Calculated properties

| formula | system | method | remark | Ir 4f7/2 XPS peak position on a Fermi-referenced binding-energy scale calibrated with one measured line [eV] | binding energy offset of the iridium 4f7/2 photoemission peak from the substrate's own peak [eV] |
|---|---|---|---|---|---|
| Ir(111), with a quarter layer of O in fcc hollows (2×2) | surface Ir atom (bonded to H and 9 Ir, and to Si of the adsorbate; 1.1 Å below the adsorbate-free surface's top heavy atom) beside reacted SiH2 (split into SiH (on Ir and O) and H (on Ir)), coverage 0.98 per nm² | RPBE ΔSCF on r2SCAN+rVV10 geometries | its lab check passed, but had no case like this; other products may be lower | 60.61 | -0.19 |